Crystal  Symmetry  System  Theory  Result
Zr$_2$SSe$_2$Te  Cm  two-dimensional (2D) nanosheet, 2 layers  rVV10  density of states within about 0.2 eV of the Fermi level 0.127 states/eV per atom
(010) BaAg$_2$AlSe$_4$ surface  I222  10.7 Å film  HSE06  density of states within about 0.2 eV of the Fermi level 0.316 states/eV per atom
MgZr$_3$Ti$_2$  P4/mmm  -  LDA  density of states within about 0.2 eV of the Fermi level 1.152 states/eV per atom
HfTiZnGa  I$\bar{4}$m2  -  HSE06  density of states within about 0.2 eV of the Fermi level 0.571 states/eV per atom; mean Fermi velocity 3.936 10⁵ m/s
(11$\bar{2}$0) Ti$_2$VC surface  P6$_3$/mmc  5.9 Å film  AM05  density of states within about 0.2 eV of the Fermi level 1.093 states/eV per atom
(100) UNiSb$_2$ surface  P4/nmm  8.6 Å film  vdW-DF2  density of states within about 0.2 eV of the Fermi level 1.246 states/eV per atom; spin polarisation near the Fermi level 38.48 %; largest spin moment on one atom 2.170 μB
tantalum(IV) telluride  P$\bar{6}$m2  two-dimensional (2D) nanosheet, 4 layers  LDA  density of states within about 0.2 eV of the Fermi level 0.928 states/eV per atom
Hf3Cu4Si2  P-62m  -  PBEsol  density of states within about 0.2 eV of the Fermi level 0.327 states/eV per atom